DFT results

Cu4 Zn3 (R-3), substitutional Cd on the Zn site, 1 out of 12; HISS; electronic density of states near the Fermi level (within about 0.4 eV) 0.215 states/eV per atom
Al2 Co1 Cu1 (Fm-3m), neutral Al antisite on the Cu site, relative to the pure elements, supercell of 32 atoms; r²SCAN (remark: doubtful); defect formation enthalpy ΔHf 0.60 eV
Co1 Fe3 Mo1 (P1); r²SCAN (remark: doubtful); density ρ 8.677 g cm⁻³; average nearest-neighbour interatomic distance 2.494 Å; average nearest-neighbor distance around Fe (CN = 14) 2.687 Å; average nearest-neighbor distance around Co (CN = 14) 2.684 Å
Pt2 Se8 Sn1 Ti1 (P-1), substitutional Cl on the Se site (site 4 of 4), 1 out of 16; r²SCAN; electronic density of states near the Fermi level (within about 0.4 eV) 0.235 states/eV per atom
Bi1 Sb1 Sc2 Se6 (Cm); LDA; reciprocal of the direction-averaged inverse hole effective mass 0.457 m₀
As2Se3, S substituting for Se (3-fold site) in a sheet, 1 in 27; PBEsol; CBM depth below vacuum 4.61 eV
Bi3SbTe2 (C2/c), (010) surface, 20.9 Å film; BEEF-vdW; electronic density of states near the Fermi level (within about 0.2 eV) 0.544 states/eV per atom
In1 Ni1 O3(11-20) surface (R3c), 5.2 Å slab; PBEsol+U; magnetization M 0.20 μB per atom